DFT results

At the GGA-PBEsol level, YLuRu4Ge2Si2 (Amm2) shows a volume of 16.6 Å³ per atom.
At the GGA-PBEsol level, CaLaRhNi (Amm2) shows a volume of 21.8 Å³ per atom.
According to r2SCAN+D3(BJ)-ATM, YLuVAsO8 (I-4m2, No. 119) has a mean electronic relative permittivity of 3.711, a long-wavelength refractive index (mean over directions) of 1.926 and a birefringence (extraordinary less ordinary index) of 0.164.
According to GGA-PBEsol, SrIrZnGa (R3m, No. 160) has a resistivity at 300 K of 36.4 μΩ cm.
At the GGA-PBEsol level, fluorite-type platinum dialuminide (uniaxial strain ε = -2.4% along [111]) shows a calculated band gap of 0.00 eV. In the lab, unstrained PtAl2 (Fm-3m) shows a band gap of 0 eV (a metal, no gap).
According to PET-OMat-S (machine-learned potential), AgHg2BS4 (I-4, No. 82) has a formation energy of -0.18 eV per atom.
According to GFN1-xTB (tight binding), GaAl2P3 (Imm2) (at 8 GPa) has a volume of 19.8 Å³ per atom.
According to N12, CaZnIn (C2/m) has a density of states within about 0.2 eV of the Fermi level of 0.410 states/eV per atom.